Simulation summary

1. ScZr8, slab cut parallel to the (10-10) plane, film thickness ca. 7 Å, Miller–Bravais indices {11-20} in the hexagonal parent, Ti substitution at the outermost Zr positions: DFT-HSE06 (remark: doubtful) E_vac − EF 3.90 eV
2. monoclinic ordered WSe1.5Te0.5 (Pm), atomically thin sheet, thickness 1 layer: HSE06+D3(BJ) (remark: doubtful) calculated direct gap Eg,dir 0.590 eV